| formula | space group | case | functional | result |
|---|---|---|---|---|
| Ba3CaRu2O9 | P63/mmc | 99Ru Mössbauer spectrum | r2SCAN | isomer shift against Ru metal (Ru) 0.09 mm/s; quadrupole coupling (Ru) -0.02 mm/s; field gradient Vzz (Ru) -0.30 ×10²¹ V/m²; field gradient's asymmetry (Ru) 0.00 |
| V2MoCr8 | C2/m | - | r2SCAN | elastic constant (C11) 278 GPa; elastic constant (C12) 33.8 GPa; elastic constant (C13) 35.8 GPa; elastic constant (C22) 308 GPa; elastic constant (C23) 33.0 GPa; elastic constant (C33) 282 GPa |
| Cs3PaF8 | C2/c | - | r2SCAN | electrons per atom (filled shells, F 2p) 5.5; band centre from the valence band top (filled shells, F 2p) -1.12 eV |
| Y2ScInS6 | R3 | - | r2SCAN shifted to the HSE06 gap | refractive index at long wavelengths 2.50; electronic permittivity 6.23; refractive index at 589 nm 2.68; birefringence at long wavelengths 0.021; birefringence at 589 nm 0.009; Abbe number 9.3 |